Simulation summary

crystal & symmetry & functional & result \\
\hline
C10H10Br4N2Zn & P21/c & r2SCAN+D3(BJ) & average first-shell bond length around the Br site 2.538 Å \\
niobium palladium selenide Nb$_2$PdSe$_4$ & C2/m, monoclinic & DFT-PBEsol & elastic Debye temperature θ$_D$ 276.0 K \\
intermetallic RuPt$_3$ & Pm$\bar{3}$m, cubic & DFT-r2SCAN & average volume per atom 14.9 Å3/atom \\
cesium lithium chloride CsLi$_2$Cl$_3$ & P$\bar{4}$m2, tetragonal & SevenNet-0 (machine-learned potential) & elastic modulus C$_{44}$ 11.95 GPa; Poisson's ratio from the Hill-averaged bulk and shear moduli 0.302; speed of sound (longitudinal, polycrystalline) 3.572 km s⁻¹; v$_t$ (polycrystal) 1.902 km s⁻¹; elastic Debye temperature θ$_D$ 213.2 K \\